| Formula | Symmetry | Method | Remark | Energy relative to the P63mc phase [meV per atom] |
|---|---|---|---|---|
| BaO | P63/mmc | r2SCAN | - | -56.17 |
| ZrNbAlC | P$\bar{6}$m2, hexagonal | SCAN+rVV10 | doubtful: it includes the strain energy of another functional's geometry | 5.67 |
| TiTaAlC | P$\bar{6}$m2, hexagonal | LDA+SOC | doubtful: it includes the strain energy of another functional's geometry | 0.87 |
| BaPdO$_{3}$ | P6$_{3}$/mmc, hexagonal | r2SCAN | - | 9.39 |
| CdZnS$_{2}$ | P$\bar{4}$m2, tetragonal | r2SCAN | - | -16.33 |
| ZrTaAlC | P$\bar{6}$m2, hexagonal | HSE06 | doubtful: it includes the strain energy of another functional's geometry | 10.28 |
| rock-salt SiC | Fm-3m | HSE06 | doubtful: it includes the strain energy of another functional's geometry | 793.1 |
| SrCaNCl | R3m | r²SCAN+D4 | - | -5.09 |